r²SCAN+rVV10 run on P21/c HfO2 with 3.12% of the cations replaced by Ca, charge-balanced by O vacancies at 1.56% site concentration, -1% biaxial strain relative to the polar phase's (001) plane, lowest-energy orientation for this phase, one Hf31CaO63 SQS cell finished: mean Z* of Ca = 2.56 e, mean Z* of Hf = 5.11 e, mean Z* of O = -2.56 e
r²SCAN+rVV10 run on monoclinic (P21/c) Hf0.5Zr0.5O2 with Ca on 6.25% of the cation sites and compensating vacancies on 3.12% of the O sites, clamped to the polar phase's (111) plane at 0% biaxial strain, in its own lowest orientation, one quasi-random Hf15Zr15Ca2O62 cell (remark: the monoclinic phase is strongly distorted) finished: mean Z* of Ca = 2.57 e, mean Z* of Hf = 5.17 e, mean Z* of Zr = 5.22 e, mean Z* of O = -2.60 e
r²SCAN+rVV10 run on P21/c HfO2 with 3.12% of the cations replaced by Ca, charge-balanced by O vacancies at 1.56% site concentration, zero stress, one Hf31CaO63 special quasirandom structure (SQS) finished: mean Z* of Ca = 2.54 e, mean Z* of Hf = 5.11 e, mean Z* of O = -2.55 e
r²SCAN+rVV10 run on P42/nmc-phase Hf0.5Zr0.5O2 whose cation sites are 3.12% Ca and whose O sites are 1.56% vacant, the vacancies compensating the dopant, zero stress, one Zr16Hf15CaO63 special quasirandom structure (SQS) finished: mean Z* of Ca = 2.53 e, mean Z* of Hf = 5.27 e, mean Z* of Zr = 5.40 e, mean Z* of O = -2.66 e
r²SCAN+rVV10 run on Ca-substituted polar orthorhombic ZrO2 with Ca on 3.12% of cation sites and 1.56% of the O sites vacant to compensate it, (001) layer biaxially strained by +3%, one Zr31CaO63 quasirandom cell, no configurational averaging finished: mean Z* of Ca = 2.54 e, mean Z* of Zr = 5.34 e, mean Z* of O = -2.67 e